Computed values

We ran PBEsol+D3(BJ) on the (101) α-copper(I) tetrabromoaluminate surface (P4̄2c, tetragonal) (5.0-Å-thick slab) (remark: doubtful: it includes the strain energy of another functional's geometry) and found that its specific surface energy is 0.22 J/m^2.
When the (100) Pd₅In₂Ge surface (Pbam, orthorhombic) (11.2-Å-thick slab) is calculated with HSE06 hybrid DFT (remark: doubtful: it includes the strain energy of another functional's geometry), the specific surface energy is 1.00 J/m^2.
When the (001) Ba₂Sr₈Mg surface (C2/m, monoclinic) (8.7-Å-thick slab) is calculated with GAM (remark: doubtful: it includes the strain energy of another functional's geometry), the specific surface energy is 0.58 J/m^2.
We ran HISS+SOC on the (010) Ga₅AlP₄As₂ surface (Cm, monoclinic) (17.5-Å-thick slab) (remark: doubtful: it includes the strain energy of another functional's geometry) and found that its specific surface energy is 0.83 J/m^2.